With PBE, we obtain for the point defect Pb_In in cubic AuInGa (F4̄3m) (sublattice concentration 1/8) (remark: doubtful: it includes the strain energy of another functional's geometry) a substitution energy E_sub of 0.5 eV.

With MACE-MPA-0 (machine-learned potential), we obtain for the point defect Re_Mo in tetragonal WMoGeSi₃ (P4mm) (sublattice concentration 1/4) a substitution energy E_sub of 0.5 eV.

With PBE+D3(BJ), we obtain for the point defect In_Sn in monoclinic NbSnTe₄ (P2/m) (sublattice concentration 1/4) a substitution energy E_sub of 0.1 eV.

Calculations on the point defect W_Ta in bcc Ta (sublattice concentration 1/32) with PBE yield a substitution energy E_sub of -0.2 eV.

Calculations on the point defect Nb_Ge (5-fold site) in monoclinic GeO₂ (C2/m) (sublattice concentration 1/12) with RPBE (remark: doubtful: it includes the strain energy of another functional's geometry) yield a substitution energy E_sub of -3.0 eV.

Calculations on the point defect N_O in rutile-type IrO₂ (sublattice concentration 1/16) with PBE (remark: doubtful: it includes the strain energy of another functional's geometry) yield a substitution energy E_sub of 1.6 eV.

Calculations on the point defect Ge_Ga in cubic GaN (sublattice concentration 1/16) with PET-OMAD-S (machine-learned potential) yield a substitution energy E_sub of 0.6 eV.

Calculations on the point defect Sb_Ge in trigonal ordered Ge₀.₁₂₅Si₀.₈₇₅ (P3m1) (sublattice concentration 1/4) with LAK (remark: doubtful: it includes the strain energy of another functional's geometry) yield a substitution energy E_sub of 1.4 eV.

With PBEsol, we obtain for Ta substituting for Sn in ilmenite-type MgSnO3 (R-3) (1 in 8) a substitution energy E_sub of -2.5 eV.

Calculations on the point defect Sb_Te (9-fold site) in trigonal TaW₃S₆Te₂ (P3m1) (sublattice concentration 1/6) with PBE+D3(BJ) yield a substitution energy E_sub of 0.1 eV.

With PET-OMAD-S (machine-learned potential), we obtain for the point defect Pb_Sb (site 2 of 2) in rhombohedral PtBiSb (R3) (sublattice concentration 1/8) a substitution energy E_sub of 0.6 eV.

With PET-OMat-S (machine-learned potential), we obtain for the point defect P_S (site 1 of 5) in triclinic Hf₂Sn₂Se₃S₅ (P1) (sublattice concentration 1/10) (remark: doubtful: it includes the strain energy of another functional's geometry) a substitution energy E_sub of 2.5 eV.

With SevenNet-0 (machine-learned potential), we obtain for the point defect Ga_Al in monoclinic Sc₂InAlN₄ (C2/m) (sublattice concentration 1/4) a substitution energy E_sub of 2.0 eV.

With r²SCAN+rVV10, we obtain for the point defect Ni_V in orthorhombic VWN₂ (Imm2) (sublattice concentration 1/8) (remark: doubtful: it includes the strain energy of another functional's geometry) a substitution energy E_sub of 2.6 eV.

Calculations on the point defect Si_Al in rhombohedral La₂FeAlO₆ (R3̄) (sublattice concentration 1/4) with PBEsol (remark: doubtful) yield a substitution energy E_sub of 0.4 eV.

Calculations on a vanadium dopant on a niobium site in cubic ordered Ta₀.₇₅Nb₀.₂₅C (Pm3̄m) (sublattice concentration 1/4) with PBE yield a substitution energy E_sub of 0.5 eV.